Simulation summary

[the study of a defect (r2SCAN+rVV10, against HSE06's band edges)] Cu2S4SiZn (Pnma), phosphorus substituting for sulfur (P_S): defect formation energy (DFE) with EF at the center of the band gap, under defect-favoring growth conditions = 0.44 eV, acceptor-related emission peak energy = 2.31 eV, defect capture barrier Eb (classical) = 15.96 eV
[the study of a defect (r2SCAN, against HSE06's band edges)] CdP14Pb (Pnma), hydrogen at an interstitial site (H_i): defect formation energy (DFE) with EF at the center of the band gap, under defect-favoring growth conditions = 1.35 eV, E_f(H_i⁺, EF = E_VBM) = 0.30 eV
[the study of a defect (r2SCAN, against HSE06's band edges)] AlBaPo5ScSr (Cmc2_1), hydrogen at an interstitial site (H_i): defect formation energy (DFE) with EF at the center of the band gap, under defect-favoring growth conditions = 1.79 eV
[the study of a defect (r2SCAN, against HSE06's band edges)] Ba2YAlPo5 (Cmc21), interstitial H: defect formation energy (DFE) with EF at the center of the band gap, under defect-favoring growth conditions = 1.54 eV
[the study of a defect (r2SCAN+rVV10, against HSE06's band edges)] K2S3Th (C2/m), hydrogen at an interstitial site (H_i): defect formation energy (DFE) with EF at the center of the band gap, under defect-favoring growth conditions = 1.54 eV
[the study of a defect (r2SCAN+rVV10, against HSE06's band edges, with one trapped carrier's self-interaction removed)] Cl3TlZn (Pnma), lithium substituting for zinc (Li_Zn): defect formation energy (DFE) with EF at the center of the band gap, under defect-favoring growth conditions = -0.09 eV
[the study of a defect (r2SCAN+rVV10, against HSE06's band edges)] F2Sr2Te (I4/mmm), fluorine vacancy (V_F): defect formation energy (DFE) with EF at the center of the band gap, under defect-favoring growth conditions = 0.47 eV
[the study of a defect (r2SCAN, against HSE06's band edges)] BaCu2S2 (Pnma), P on S's site: defect formation energy (DFE) with EF at the center of the band gap, under defect-favoring growth conditions = 1.04 eV
[the study of a defect (r2SCAN+rVV10, against HSE06's band edges)] KYS2 (R-3m), P on S's site: defect formation energy (DFE) with EF at the center of the band gap, under defect-favoring growth conditions = 1.33 eV, acceptor-related emission peak energy = 1.35 eV, defect capture barrier Eb (classical) = 0.76 eV
[the study of a defect (r2SCAN, against HSE06's band edges)] GaInS3 (P-1), hydrogen at an interstitial site (H_i): defect formation energy (DFE) with EF at the center of the band gap, under defect-favoring growth conditions = 0.97 eV
[the study of a defect (r2SCAN, against HSE06's band edges)] H18Mg8Os3Si (Pm-3m), lithium substituting for magnesium (Li_Mg): defect formation energy (DFE) with EF at the center of the band gap, under defect-favoring growth conditions = 0.61 eV
[the study of a defect (r2SCAN+rVV10, against HSE06's band edges, with one trapped carrier's self-interaction removed)] Ba2Se4Si (P2_1/m), potassium substituting for barium (K_Ba): defect formation energy (DFE) with EF at the center of the band gap, under defect-favoring growth conditions = -0.60 eV